[r2SCAN] 2H-moly disulfide, carbon atom occupying a sulfur lattice site adjacent to a rhenium atom occupying a molybdenum lattice site, 2H structure, lattice parameters fixed at measured values, net charge -1: Bader charge of S (mean over 2 atoms 4.0 Å from the defect's centre) = -0.65 e, Bader charge of Mo (one atom 4.1 Å from the defect's centre) = 1.25 e, Bader charge of S (mean over 2 atoms 4.4 Å from the defect's centre) = -0.66 e